Simulation summary

- CaCd3O4 [P4/mmm], Sb dopant on a Cd site (site 2 of 2), 8.33% Sb doping: r2SCAN+rVV10 density of states within about 0.4 eV of the Fermi energy 0.055 states/eV per atom
- Tl2TcFCl5 [I4mm]: r2SCAN (remark: doubtful: the average over energy may be far from the value at the Fermi level itself, and can even change the other way) density of states within about 0.4 eV of the Fermi energy 0.835 states/eV per atom
- V3Mo5 [P4/mmm]: LDA density of states within about 0.4 eV of the Fermi energy 0.641 states/eV per atom
- Nb3Si2 [P4/mbm]: vdW-DF2 density of states within about 0.4 eV of the Fermi energy 0.605 states/eV per atom
- SrAuBi [F-43m]: r2SCAN+rVV10 density of states within about 0.4 eV of the Fermi energy 0.121 states/eV per atom
- Ta8Pt [Fmmm]: r2SCAN+D3(BJ) density of states within about 0.4 eV of the Fermi energy 0.843 states/eV per atom
- Ca2MgZn3 [P63/mmc], Cd substituting for Mg, 1 in 6: r2SCAN density of states within about 0.4 eV of the Fermi energy 0.494 states/eV per atom
- Sc3ZnAl3Ge2 [P31m]: r2SCAN+SOC density of states within about 0.4 eV of the Fermi energy 0.429 states/eV per atom
- CaRu4Sn6 [I-42m]: r2SCAN density of states within about 0.4 eV of the Fermi energy 0.641 states/eV per atom
- L21 MnCo2Si, Sb dopant on a Si site, substitution level 1/8: r2SCAN density of states within about 0.4 eV of the Fermi energy 0.290 states/eV per atom, spin polarization near EF 84.78 %, cell spin magnetic moment 41 μB, highest spin moment of any atom 3.264 μB
- Ti2InS [R3m], B dopant on a S site, substitution level 1/7: r2SCAN density of states within about 0.4 eV of the Fermi energy 0.661 states/eV per atom
- Co5Ag3 [P2/m], neutral Co vacancy (site 2 of 3), 32-atom cell: r2SCAN density of states within about 0.4 eV of the Fermi energy 0.735 states/eV per atom, spin polarization near EF -65.25 %, cell spin magnetic moment 34.91 μB, highest spin moment of any atom 1.993 μB
- Fe3Co5Pt [Imm2]: HSE06 density of states within about 0.4 eV of the Fermi energy 0.376 states/eV per atom, spin polarization near EF -48.76 %, highest spin moment of any atom 3.223 μB
- SrAuSi [P-3m1], Ba dopant on a Sr site, substitution level 1/18: PBEsol density of states within about 0.4 eV of the Fermi energy 0.633 states/eV per atom
- LaCoC [P4_2/mmc], neutral C interstitial, periodic cell with 24 atoms: PBEsol density of states within about 0.4 eV of the Fermi energy 0.623 states/eV per atom
- Sc2Ti2N3 [P-1], P substituting for N (next to 3 Sc and 3 Ti), 1 in 15: GAM density of states within about 0.4 eV of the Fermi energy 0.412 states/eV per atom
- Zr3TaS8 [R-3m]: HSE06+D3(BJ) density of states within about 0.4 eV of the Fermi energy 0.263 states/eV per atom
- Y3Si4 [Cmcm]: HISS density of states within about 0.4 eV of the Fermi energy 0.271 states/eV per atom
- CaIn2SnTe4 [P2/m], Mg dopant on an In site (site 2 of 2), substitution level 1/8: rev-vdW-DF2 density of states within about 0.4 eV of the Fermi energy 0.394 states/eV per atom
- Sr3Pt8Zn [Cm]: HSE06 density of states within about 0.4 eV of the Fermi energy 0.344 states/eV per atom
- omega-WB2: vdW-DF-cx density of states within about 0.4 eV of the Fermi energy 0.265 states/eV per atom
- TaSiC2 [P-4m2], Zr dopant on a Ta site, substitution level 1/8: PBEsol density of states within about 0.4 eV of the Fermi energy 0.265 states/eV per atom
- Ba4Sn3Ge9 [Cm]: PBEsol density of states within about 0.4 eV of the Fermi energy 0.428 states/eV per atom
- LaCu2Zn2 [I4/mmm]: LDA density of states within about 0.4 eV of the Fermi energy 0.657 states/eV per atom